Computed values

r²SCAN run on tetragonal HgGa2Po4(101) surface (I-42m), 11.0 Å thin film finished: surface energy = 0.33 J m-2
GGA-PBEsol run on Pt11In5 (P2/m) finished: N(E) within ~0.4 eV of EF = 0.436 states/eV per atom
GGA-PBEsol run on hexagonal TaFeGe (P6_3mc), Mo at the Ta position, 1 of 12 replaced finished: energy of substitution = 0.63 eV
r²SCAN run on monoclinic Na6P2SbSe7 (Cm), dopant pair: middle finished: closest separation of the Sb atom pair = 5.102 Å